When a Zr_Ta center in TaAu₅ [Amm2] (1 of 6 replaced) is calculated with WC (remark: doubtful: it includes the strain energy of another functional's geometry), the substitution energy is -1.44 eV.
When the (001) face of low-temperature orthorhombic sodium cyanide [Pmmn] (slab thickness = 4.9 Å) is calculated with hybrid DFT (HSE06), the surface energy is 0.41 J/m².
We ran hybrid DFT (HSE06) on the (0001) face of Ti₃Nb₂Al₂ [R-3m] (slab thickness = 13.3 Å) and found that its work function is 3.05 eV.
We ran DFT-PBEsol on NaFeO₆I [P312] and found that its shear modulus (Hill average) is 31.43 GPa, its Young's modulus (Hill average) is 80.53 GPa, its elastic constant C11 is 206.6 GPa, its elastic constant C12 is 95.90 GPa, its elastic constant C13 is 17.95 GPa and its elastic constant C33 is 47.59 GPa.
When a neutral Au vacancy (10-fold site) in MgAu5Bi [P4/mmm] (28-atom cell, from the pure elements) is calculated with DFT (r2SCAN), the defect formation energy is 0.68 eV.
When the (101) face of Mg₃Au₂In [P4/mmm] (slab thickness = 12.5 Å) is calculated with DFT (r2SCAN), the surface energy is 0.94 J/m².
We ran DFT (r2SCAN) on Zr substituting for V in V2CrB6 [P6/mmm] (1 in 12) and found that its substitution energy is 0.28 eV.
We ran MS1 on MoGeSi [P4/nmm] and found that its density of states within about 0.4 eV of the Fermi level is 0.128 states/eV per atom.
When MnRh₃Al₄ [P4/mmm] is calculated with SOGGA, the density of states within about 0.4 eV of the Fermi level is 0.419 states/eV per atom, the spin polarisation near the Fermi level is -44.03 % and the largest spin moment on one atom is 1.672 μB.
When a neutral Mgᵢ center in Mg₃ZnAl₃Ge₂ [P31m] (27 atoms/cell) is calculated with DFT (LDA), the density of states within about 0.4 eV of the Fermi level is 0.341 states/eV per atom.
When a (110) film of SrCaMgP₂ (roughly 8 angstroms thick, using the ordered phase's crystallographic axes) is calculated with DFT (r2SCAN), the ionization potential is 3.06 eV.
We ran DFT (r2SCAN) on Cd2Si2As3P [C2] and found that its mean electronic relative permittivity is 10.90 and its long-wavelength refractive index (mean over directions) is 3.301.
When a Mn_Ga center (next to 3 N and 1 P) in Ga₃N₂P [R3] (1 of 24 replaced) is calculated with hybrid DFT (HSE06), the calculated widest gap near the Fermi level is 0.662 eV, the calculated gap between filled and empty levels is 0.662 eV, the net spin moment of the cell is 4 μB and the largest spin moment on one atom is 3.935 μB.
When ZrTeS2 [Pm] is calculated with r²SCAN+D3(BJ), the density is 4.998 g/cm³, the mean distance to the nearest neighbour is 2.518 Å, the lattice constant a is 5.422 Å, the lattice constant b is 3.703 Å, the lattice constant c is 9.478 Å and the β of the conventional cell is 98.87 °.
When platinum sesquisulfide [R-3m] is calculated with rMS-RPBEl, the density of states within about 0.4 eV of the Fermi level is 0.226 states/eV per atom.
When the (110) surface of SrMg2CrN4 [Pmn21] (8.8 Å film) is calculated with r²SCAN+rVV10, the electron affinity is 1.02 eV.
When the (100) face of Hg₂ZnO₃ [Cmc2₁] (slab thickness = 10.5 Å) is calculated with EV93, the electron affinity is 3.96 eV.
When a Cd_Al center in C15 ytterbium dialuminide (1 of 16 replaced) is calculated with DFT (LDA), the density of states within about 0.4 eV of the Fermi level is 0.481 states/eV per atom.
We ran rVV10 on a Sb_Ta center (site 2 of 2) in Ta₂NbWS₈ [P3m1] (1 of 6 replaced) and found that its density of states within about 0.4 eV of the Fermi level is 0.477 states/eV per atom.
When TaNb2Mo9 [Immm] is calculated with DFT-PBEsol, the energy of formation is -0.10 eV per atom.
When Sn2Ge3STe4 [Cm] is calculated with DFT-PBEsol, the volume is 27.6 Å³ per atom.
When a neutral Hᵢ center in In₃AlSb₄ [P-1] (32 atoms per supercell, pure elements as reference) is calculated with DFT-PBEsol, the defect formation energy is 0.69 eV.
We ran DFT-PBEsol on a neutral Ga vacancy (next to 3 N) in Ga3Al5N4P4 [Pm] (32-atom cell, from the pure elements) and found that its defect formation energy is 3.49 eV.
When a neutral Zrᵢ center in Hf₂ZrTiO₈ [P-42m] (24 atoms per supercell, pure elements as reference) is calculated with r²SCAN+D3(BJ), the defect formation energy is 1.21 eV.
We ran DFT-PBEsol on the (11-20) face of NaLiCuF₆ [P312] (slab thickness = 10.1 Å) (remark: doubtful: this method may have relaxed the cell to another structure than the given one) and found that its calculated band gap is 0.00 eV.
When Se substituting for S (site 4 of 5) in Ga8Te3S5 [P1] (1 in 10) is calculated with vdW-DF (remark: doubtful: it includes the strain energy of another functional's geometry), the substitution energy is 0.28 eV.
When a neutral V_Ba center in BaCu₂Sb₂ [P4/nmm] (30 atoms per supercell, pure elements as reference) is calculated with MACE-MPA-0 (machine-learned potential), the defect formation energy is 3.41 eV.
When a Ge_B center (next to 1 C) in B₆C [R-3m] (1 of 48 replaced) is calculated with hybrid DFT (HSE06), the substitution energy is 2.94 eV.
When the (101) surface of MnCo5 [P4/mmm] (7.1 Å film) is calculated with PET-OMat-S (machine-learned potential), the surface energy is 2.54 J/m².
We ran r²SCAN+D3(BJ) on a Bi_Sn center (site 1 of 2) in YRu₄Sn₆ [I-42m] (1 of 18 replaced) and found that its density of states within about 0.4 eV of the Fermi level is 0.489 states/eV per atom.
When a neutral V_Ag center (site 1 of 3) in CoAg₃Al₃ [R3m] (28 atoms/cell) is calculated with DFT-PBEsol, the mean outward shift of the defect site's first shell of neighbours is -0.005 Å.
When the (311) surface of L12 Fe3Ga [Pm-3m] (5.4 Å film) is calculated with DFT-PBEsol, the density of states within about 0.2 eV of the Fermi level is 0.862 states/eV per atom, the spin polarisation near the Fermi level is -49.49 % and the largest spin moment on one atom is 2.734 μB.